Calculated properties

formula; space group; case; functional; remark; average electron effective mass me* from G0W0 [mₑ]
potassium hexafluoroniobate(V) (KNbF6); P42/mcm; start: r²SCAN, carriers: electrons; G0W0@r²SCAN, with spin-orbit coupling where it matters, averaged at 300 K, over all directions; or more; 50